DFT results

PBEsol gives Ag$_2$CaSiO$_4$ (space group I$\bar{4}$2m) a volume of 13 Å³/atom.

PBE+D3(BJ) gives Li$_4$SnSiP$_4$ (space group Amm2) a volume of 17 Å³/atom.